Computed values

Within DFT-r2SCAN, the recoil ejection of Si(CH3) from the surface of Si(111), with one CH3 on each top Si atom (recoil group: whole Si(CH3), direction: outward normal, Si-Si bonds to surface: 3, depth of group's Si below highest atom: 2.30 Å, cell: 1.15 nm², temperature: 0 K) (remark: this method missed its lab check on differences between elements' cohesive energies) is found to have an unrelaxed removal energy of neutral Si(CH3) (all atoms fixed) of 6.65 eV. The recoil ejection of SiCl from the surface of chlorine-terminated Si0.5Ge0.5 (100) in the 2×1 reconstruction with singly capped dimer atoms (kick along the outward normal to the group SiCl as a whole, which has 1 Si-Si and 2 Si-Ge bonds to the surface and whose Si lies 2.05 Å below the highest atom, 1.22 nm² cell at 0 K) was studied in RPBE on r²SCAN geometries (remark: not checked against measurements), where its unrelaxed removal energy of neutral SiCl (all atoms fixed) equals 4.80 eV. Within RPBE on r²SCAN geometries, the recoil ejection of F from the surface of initially bare α-quartz SiO2(0001), closed by siloxane bridges, then modified (added HF: 0.7 per nm²) (kick along the outward normal to the F atom, which has 1 F-Si bond to the surface and is outermost, 1.44 nm² cell at 0 K) (remark: not checked against measurements) is found to have an energy cost of removing a neutral fluorine atom with all atomic positions fixed of 6.74 eV.